We ran HSE06 on Mn_Cu in chalcopyrite AlCuS₂ (I4̄2d) and found that its (0/+1) CTL above the VBM is 2.66 eV and its (0/+1) CTL below the CBM is 0.49 eV.